compound  symmetry  functional  result
vanadium niobium carbide (VNbC)  R3m, no. 160  GGA-PBEsol  formation energy -0.43 eV/atom
intermetallic Mg2RuIn2Ga  C2/m, no. 12  GGA-PBEsol  transverse elastic wave velocity in the polycrystal 2.566 km/s; Debye temperature derived from elastic moduli 317.9 K